Computed values

Q: What does PET-OMat-S (machine-learned potential) give for Nb₃W₃Mo₂ intermetallic (Immm)?
A: The incompressibility is 239 GPa.

Q: What does HSE06 give for Al incorporated on the Si sublattice (Al_Si) (next to 9 Si, 4 Ti and 1 W) in Ti₃WSi₈ (titanium tungsten silicide) (C222) (1 in every 16 substituted)?
A: The density of electronic states g(E) within roughly 0.4 eV on either side of the Fermi level is 0.234 states/eV per atom.

Task: estimate the HSE06 result for the (010) surface plane of BiIn₃S₆ (bismuth indium sulfide) (P2₁/m) (film thickness 5.8 Å).
Answer: calculated band gap Eg 1.49 eV

Task: estimate the PBEsol result for the (010) surface plane of Pd₅Sn₂ intermetallic (Ibam) (film thickness 12.5 Å) (remark: doubtful).
Answer: density of electronic states g(E) within roughly 0.2 eV on either side of the Fermi level 0.474 states/eV per atom

Task: estimate the r2SCAN result for FePt3Cu2 (Cmmm).
Answer: minimum optical phonon frequency ω_min at the Γ point (imaginary modes negative) 78.18 cm⁻¹

Task: estimate the r2SCAN+D4 result for Zn incorporated on the Ga sublattice (Zn_Ga) (next to 1 Ga, 1 S and 2 Te) in a sheet of Ga₂TeS (1 in every 16 substituted) (remark: doubtful).
Answer: VBM depth below vacuum 5.58 eV

Task: estimate the PET-OMAD-S (machine-learned potential) result for a neutral Cd-site vacancy (V_Cd) (site 1 of 3) in Zn₂Cd₃S₄Te (Imm2) (30-site supercell, all Δμ = 0 relative to the elemental phases).
Answer: E_form 1.93 eV

Task: estimate the r2SCAN result for As incorporated on the Si sublattice (As_Si) in Ti₅GeSi₂ (Fmmm) (1 in every 8 substituted).
Answer: substitutional energy -0.53 eV

Task: estimate the r2SCAN result for a neutral Cu-site vacancy (V_Cu) (next to 9 Cu and 3 Rh) in RhCu₅ intermetallic (R32) (supercell of 24 atoms).
Answer: average nearest-neighbor outward relaxation at the defect site -0.024 Å and maximum host-atom displacement 0.057 Å

Q: What does r2SCAN give for Ru₂PtAl₃ intermetallic (P4/mmm)?
A: The density of electronic states g(E) within roughly 0.2 eV on either side of the Fermi level is 0.406 states/eV per atom.

Q: What does HSE06 give for Zr incorporated on the Ta sublattice (Zr_Ta) (site 1 of 4) in Ta₅Mo₃ intermetallic (I4mm) (1 in every 20 substituted) (remark: doubtful: it includes the strain energy of another functional's geometry)?
A: The substitutional energy is 0.81 eV.

Task: estimate the N12 result for Zn incorporated on the Cd sublattice (Zn_Cd) in wurtzite cadmium telluride (P6₃mc) (1 in every 18 substituted) (remark: doubtful: it includes the strain energy of another functional's geometry).
Answer: substitutional energy 0.03 eV

Q: What does PET-OMat-S (machine-learned potential) give for Ca₃CuIn₃Si₂ (calcium copper indium silicide) (P6̄2m)?
A: The G_VRH is 36.58 GPa, the modulus of elasticity (Hill average) is 88.62 GPa, the elastic stiffness coefficient c11 is 96.31 GPa, the elastic stiffness coefficient c12 is 26.76 GPa, the elastic stiffness coefficient c13 is 30.62 GPa and the elastic stiffness coefficient c33 is 92.02 GPa.

Task: estimate the AM05 result for the (112̄0) surface plane of SrCaCu₂As₂ (strontium calcium copper arsenide) (P3̄m1) (film thickness 8.3 Å).
Answer: VBM depth below vacuum 3.30 eV

Task: estimate the DD-r2SCANH result for a neutral O interstitial in Zn2CrAl3O8 (R-3m) (28-atom cell).
Answer: calculated widest gap in the density of states around EF 6.401 eV, calculated energy separation between the highest filled and lowest empty states 6.401 eV, M_tot per cell 6 Bohr magnetons and largest local magnetic moment (spin contribution) 2.578 Bohr magnetons

Q: What does r2SCAN give for La incorporated on the Ba sublattice (La_Ba) (site 2 of 4) in Ba₅CrN₅ (barium chromium nitride) (C2/m) (1 in every 20 substituted)?
A: The cell length a is 10.49 Å, the b is 11.64 Å, the lattice parameter c is 9.536 Å, the mean dopant-site bond length (CN = 7) is 2.781 Å and the ΔV_atom/V_atom is -0.985 %.